Computed values

Bi2 S1 Sb2 Se1 Te4 (space group #8) (+2% uniaxial strain along [001]) was studied in r2SCAN+D3(BJ), where its strain energy equals 2.119 meV/atom and its uniaxial stress (+ tensile, − compressive) equals 1.097 GPa.